Calculated properties

compound, symmetry, functional, result
Zn3H2Cl4, C222, DFT (r2SCAN), energy of formation -0.89 eV/atom
Eu3Ge5, P-62m, r2SCAN+rVV10, net moment 0.00 μB/atom
BaSrSi2O6, C2/c, DFT (r2SCAN), density 4.31 g/cm³; cohesive energy 6.18 eV/atom
K2MnCl4, I4/mmm, r2SCAN+U+rVV10, energy of formation -1.99 eV/atom